Simulation summary

According to r2SCAN meta-GGA, Mn on Al's site in GaAl7N8 (Cm) (an ordered alloy, on the 4b site with 4 N neighbours at a mean 1.89 Å) has a r_min(Mn–N), charge state q = +2 of 1.81 Å, a Mn off-site displacement, q = +2 of 0.01 Å, a r_min(Mn–N), charge state q = +1 of 1.88 Å, a Mn off-site displacement, q = +1 of 0.04 Å, a r_min(Mn–N), charge state q = 0 of 1.92 Å and a Mn off-site displacement, q = 0 of 0.02 Å.